Within r2SCAN+rVV10, one Kr atom in amorphous Al2SiO5 (at one cell's bottleneck, in a ring of 3 Al, 3 Si and 6 O atoms, centred 2.19 Å from the nearest atom of the undisturbed glass, closest contact Kr to O 2.56 Å) (remark: not checked against measurements; a learned potential made the glass; bonds of the glass change; counted from a lower form of the glass) is found to have a barrier to diffusion (highest point of the easiest path through the glass, relative to the lowest site) of 2.56 eV. Within r2SCAN on r2SCAN+rVV10 geometries, one NO molecule in amorphous TiSi2O6 (at one cell's bottleneck, in a ring of 2 Ti, 4 Si and 6 O atoms, centred 1.88 Å from the nearest atom of the undisturbed glass, closest contact N to O 2.46 Å) (remark: not checked against measurements; a learned potential made the glass; the search can miss sites where the gas takes an electron or reacts; counted from a lower form of the glass) is found to have a barrier to diffusion (highest point of the easiest path through the glass, relative to the lowest site) of 1.09 eV.